formula & case & functional & remark & result \\
\hline
dissociation of adsorbed Ta(NH3)I5 to adsorbed TaI5 and NH3 on N-terminated ε-TaN(10-11) & - & harmonic transition-state theory on rev-vdW-DF2 & this method missed its lab check on barriers; the path may rise further; only an estimate, as no saddle converged; a reactant or product has no intact minimum; further bonds break past the saddle & log₁₀ of the forward rate constant kf (s⁻¹) at 200 °C 12.2; log₁₀ of the forward rate constant kf (s⁻¹) at 300 °C 12.4; log₁₀ of the forward rate constant kf (s⁻¹) at 400 °C 12.5 \\
adsorbate-free W (110) facet & C atom (bonded to H and 2 C, and to W of the surface) of intact adsorbed HfCp(NMe2)3, 0.88 nm⁻² coverage & RPBE ΔSCF on r2SCAN+rVV10 geometries & its lab check passed, but had no case like this; partly dissociated, with a bond stretched by over 18% & C 1s core-level binding energy relative to EF (calibrated against one experimental peak) 284.15 eV \\
reaction Si3H8* → SiH3SiHSiH3* + H* on Si-terminated C54-TiSi2(111) precovered with 3.9 (Cp) per nm² & slab cell with a surface area of 1.82 nm² & harmonic transition-state theory on r2SCAN+rVV10//rev-vdW-DF2 & the same calculation in rev-vdW-DF2 missed its lab check on clean surfaces' barriers; the layer has a lower arrangement that the search missed; the surface itself rearranges; the layer rearranges into a higher form than its reference, and a lower one may exist; the barrier may be too low, as DFT didn't follow the whole path & decadic logarithm of the reactive sticking coefficient at 300 °C in the absence of blocking by the layer -20.4 \\
amorphous In-Ga-Zn oxide (In:Ga:Zn = 5:1:6) & Zn atom (bonded to 4 O; 3.73 Å from the defect) at interstitial H (charge -1; as H on metal; nearest metals Zn at 1.6 Å, Zn at 1.9 Å, In at 2.0 Å, Zn at 2.2 Å and In at 3.4 Å) & DFT (r2SCAN) & such values missed their lab check; a learned potential made the glass; usually not the lowest form at this charge & C_Q(⁶⁷Zn) 15.1 MHz; asymmetry parameter of the nuclear quadrupole interaction 0.58 \\